DFT results

* rhodium silicide [Pnma], niobium impurity atoms dissolved, rich limits set by the pure elements or spontaneous vacancies, ignoring other compounds: RPBE on r2SCAN geometries (remark: the same calculation in r2SCAN missed its lab check; may not be converged with the cell's size; this route is in doubt) activation energy for Rh-vacancy-mediated diffusion at equilibrium under Rh-rich conditions, referenced to the most stable site 6.08 eV, activation energy for Rh-vacancy-mediated diffusion at equilibrium under Si-rich conditions, referenced to the most stable site 3.37 eV